DFT results

Si3H8–MoSi2(110) adsorption system (tetragonal substrate, molybdenum/silicon surface termination) by rev-vdW-DF2 (remark: an adsorbate has partly split) -> shortest bond from adsorbate Si to surface Si 2.46 Å, minimum adsorbate–surface Si–Mo distance 2.52 Å, minimum adsorbate–surface H–Mo distance 1.77 Å, maximum Si–H bond distance in the adsorbate 1.89 Å, maximum Si–Si bond distance in the adsorbate 2.72 Å
SiH3Cl on the Si-terminated C49-TiSi2(021) surface (a < c < b) by rev-vdW-DF2 -> shortest bond from adsorbate Si to surface Si 2.90 Å, minimum adsorbate–surface Si–Ti distance 3.04 Å, minimum adsorbate–surface H–Ti distance 1.88 Å, maximum Si–H bond distance in the adsorbate 1.55 Å, adsorbate Si–Cl bond length 2.11 Å
SiN(CH3)2 adsorbed on Si-terminated ZrSi2(021) (axes c < a < b) by rev-vdW-DF2 -> shortest bond from adsorbate Si to surface Si 2.42 Å, minimum adsorbate–surface Si–Zr distance 2.96 Å, adsorbate C–N bond length 1.45 Å, adsorbate N–Si bond length 1.72 Å
SiH2Cl(ads) on NiSi(111) with Ni/Si termination by rev-vdW-DF2 -> shortest bond from adsorbate Si to surface Si 2.35 Å, adsorbate Si–H bond length 1.49 Å, adsorbate Si–Cl bond length 2.09 Å